Si [Fd-3m], recoiling Si atom, bonded to 4 Si, 144-atom cell at 0 K, kicked about 3° off [-1-1-1], 69° from pointing at a bonded neighbour, on a line that passes 2.0 Å from the Si atom 4.0 Å ahead, one trajectory after a recoil of 10.9 eV | r2SCAN meta-GGA (remark: not checked against measurements) | potential energy over the perfect crystal's (at the trajectory's highest frame): 9.67 eV
aluminum(III) oxide, PKA on the O sublattice, structure: corundum, PKA coordination: 4 Al, cell: 190 atoms, temperature: 0 K, recoil angle to [0001]: ~3°, angle from head-on to a bonded neighbor: 49°, impact parameter: 0.3 Å (O atom 4.3 Å ahead), recoil energy: 35.7 eV, one trajectory | RPBE on r2SCAN geometries (remark: not checked against measurements) | potential energy over the perfect crystal's (at the trajectory's highest frame): 25.25 eV